Computed values

formula; symmetry; case; method; remark; mean Fermi velocity [×10⁵ m/s]
BaPd4B; Pnma; r2SCAN structure, axes b < a < c; r2SCAN meta-GGA; -; 5.01
BaAlGe; P-6m2, No. 187; structure optimized with r2SCAN; HSE06 hybrid DFT; the lattice has imaginary phonons at 295 K in one or more functionals; 5.93
Mg; Im-3m; r2SCAN structure; r2SCAN meta-GGA; the lattice has imaginary phonons at 295 K in one or more functionals; 12.7
ZrIrSi; Pnma, No. 62; at the r2SCAN equilibrium geometry, lattice constants ordered b < a < c; r2SCAN meta-GGA; -; 3.17
CaSb2; P21/m; r2SCAN structure, axes b < a < c; LAK; without dispersion, so weakly bound layers or chains may lie too far apart; 5.40
V2Al5Ge5; Cmcm; r2SCAN structure, axes a < c < b; r2SCAN meta-GGA; -; 4.13
RhSe2; Pnma, No. 62; r2SCAN-relaxed structure, b < c < a; r2SCAN meta-GGA; it has a gap, or nearly one, in some functional, so may be no metal; 1.74
beta-ZrSi; -; r²SCAN meta-GGA geometry, axes labelled b, a, c from longest to shortest; LAK; -; 6.46
LiCaSn; P-6m2, No. 187; structure optimized with r2SCAN; LAK; -; 4.76
Pt5AgSi; P4/mmm; r2SCAN structure; HSE06 hybrid DFT; -; 7.60
SrIr2B2; Fddd; r2SCAN structure, axes a < b < c; r2SCAN meta-GGA; -; 4.74
SrNi12B6; R-3m; r2SCAN structure; HSE06 hybrid DFT; -; 3.94
Y3Ni6Al2; Im-3m, No. 229; structure optimized with r2SCAN; r2SCAN meta-GGA; -; 2.75
Li7Pb2; P-3m1, No. 164; structure optimized with r2SCAN; HSE06 hybrid DFT; -; 7.61
TlMo3Te3; P63/m, No. 176; structure optimized with r2SCAN; DFT (PBEsol); "without dispersion, so weakly bound layers or chains may lie too far apart; its Fermi surface is small, so slight doping could change this greatly"; 6.06
CaBe2Ge2-type LaIr2Si2; -; structure optimized with r2SCAN; r2SCAN meta-GGA; -; 4.78
YOsB2; Pnma, No. 62; at the r2SCAN equilibrium geometry, lattice constants ordered b < a < c; LAK; -; 2.42
Au2ScAl; Fm-3m; r2SCAN structure; r2SCAN meta-GGA; -; 8.27
LuCuSi; P63/mmc; r2SCAN structure; LAK; -; 5.30
La10Si8O3; P6/mmm, No. 191; structure optimized with r2SCAN; DFT (PBEsol); -; 2.79
Ca2Pt2Cd; Immm; r2SCAN structure, axes a < b < c; HSE06 hybrid DFT; -; 9.04
CaMgPd; Pnma, No. 62; at the r2SCAN equilibrium geometry, lattice constants ordered b < a < c; r2SCAN meta-GGA; -; 6.95
Mo2GaC MAX phase; P63/mmc; r2SCAN structure; LAK; -; 5.16
La3B2N4; Immm, No. 71; relaxed using the r2SCAN functional, a the shortest axis and c the longest; LAK; -; 5.56